Simulation summary

amorphous InGaZnO4 (cooled at 270 K/ps), Zn atom (bonded to 5 O; 3.52 Å from the defect) at an O vacancy (charge 0; the missing O was bonded to 2 In and 2 Zn; nearest metals In at 1.4 Å, Zn at 2.0 Å, Zn at 2.0 Å, Zn at 3.3 Å and Ga at 3.3 Å) by DFT (r2SCAN) (remark: such values missed their lab check; a learned potential made the glass; the structure isn't a minimum in HSE06; includes a lasting rearrangement of the glass) → zinc-67 quadrupolar coupling C_Q -15.9 MHz, EFG tensor asymmetry 0.70